DFT results

1. gaseous WOF4(OH2): PBE0-D3(BJ) dipole moment μ 4.15 D, HOMO level -10.79 eV, theoretical HOMO-LUMO separation 7.49 eV, E_ZPE 99.7 kJ/mol, standard molar entropy at 298 K 403 J/(mol K), harmonic IR peak position of the most intense band 683 cm⁻¹
2. solid Hf(C13H14Si)(NMe2)2 (C13H14Si has SMILES c1c[cH-]c([Si]2(c3cc[cH-]c3)CCC2)c1), molecular crystal, space group P-1, 2 formula units per primitive cell, hypothetical packing copied from the Zr analogue: r²SCAN+rVV10//rev-vdW-DF2 (remark: the same calculation in rev-vdW-DF2 missed its lab check on differences between like compounds) magnitude of the static lattice energy (vibrations neglected) 130.7 kJ/mol, estimated sublimation enthalpy ΔH_sub at 298 K (static ΔE_sub − 2RT) 125.7 kJ/mol
3. gas-phase reaction [GaH2I]2 → 2 GaH2I: a collision-limit estimate on CCSD(T)//PBE0-D3(BJ) (remark: not checked against measurements) maximum possible log10 k∞ at 200 °C, k∞ in s⁻¹ 7.5, maximum possible log10 k∞ at 300 °C, k∞ in s⁻¹ 9.3, maximum possible log10 k∞ at 400 °C, k∞ in s⁻¹ 10.6
4. amorphous In-Ga-Zn oxide (In:Ga:Zn = 1:3:2), O atom (bonded to 1 In and 2 Ga; 1.74 Å from the defect) at interstitial H (charge -1; as a hydroxyl; nearest metals Zn at 2.4 Å, In at 2.7 Å, In at 2.8 Å, Ga at 2.8 Å and Ga at 3.0 Å): LAK on r²SCAN geometries (remark: such values missed their lab check; a learned potential made the glass; it may ionize in a larger cell; metals trap two of the electrons, and in HSE06 such forms are almost never as stable as charge +1; the sign means little, as η is near 1) NQCC C_Q for ¹⁷O -3.36 MHz
5. B4 zinc oxide, point defect In_Zn, in its lowest form at each charge: HSE06 hybrid DFT (remark: not checked against measurements) relaxation volume at charge +1, Fermi level at the top of the valence band 8.5 Å^3, relaxation volume ΔV_rel of the +1 charge state, Fermi energy at the conduction band edge 11.1 Å^3, formation energy shift per percent of tensile biaxial (001) strain, q = +1, at EF = EV -108 meV/%, strain coefficient of the formation energy for uniaxial stress along [100], tension positive, charge state q = +1, EF = VBM -30 meV/%
6. interstitial H2 in a-InGaZnO with In:Ga:Zn = 2:1:1, mean over sites beside voids: HSE06 (relaxed in HSE06) + transition-state theory with r²SCAN prefactors (remark: a learned potential made the glass; not checked against measurements) log10 hop frequency per second over the lowest barrier taking H2 to one H bonded to a metal plus a hydroxyl, charge 0, 100 °C 5.9, log10 hop frequency per second over the lowest barrier taking H2 to one H bonded to a metal plus a hydroxyl, charge 0, 250 °C 7.6, log10 hop frequency per second over the lowest barrier taking H2 to one H bonded to a metal plus a hydroxyl, charge 0, 400 °C 8.6
7. palladium silicide (Pd2Si) [P-62m], unsupported 1.12-nm-thick nanosheet with (10-10) faces, made, 14 atomic layers, both faces Pd-terminated and cut 0.34 Å above the next Si layer: PBEsol on rescaled r²SCAN geometries electronic density of states at the Fermi energy, N(EF) 0.239 states/(eV atom)
8. SiO2 layer on Si0.75Ge0.25(001) strained to match silicon in-plane, Si dangling bond (backed by two Si and one Ge, a model of the Pb1 centre) near the interface, 1.0 Å into the Si0.75Ge0.25 from interface 1, total charge 0, reaction: Si• + H2O → Si-OH + H: r2SCAN meta-GGA (remark: one path at one site in one model; the released atom ends up bonded, not free; an end point may not be fully relaxed; not checked against measurements) energy barrier from the initial state to the transition state 1.91 eV, reverse reaction barrier 1.88 eV, reaction energy (negative = exothermic) 0.03 eV